Computed values

A vacancy of N in BN in F-43m (charge +3, atom: B with 3 N at 1.46 Å, 1.9 Å from the defect) was studied in r²SCAN ΔSCF (remark: such values missed their lab check, which had only other elements), where its B 1s initial-state CLS vs. defect-free bulk equals 2.60 eV.

B on Si's site next to N on O's site in Si2N2O in Cmc21 (charge +2, atom: B with 3 N at 1.38 to 1.48 Å, part of the defect) was studied in r²SCAN ΔSCF (remark: such values missed their lab check, which had only other elements; the ground state's spin is unsure), where its initial-state contribution to the B 1s core-level shift relative to substitutional B on the Si site in charge state -1 equals 1.81 eV.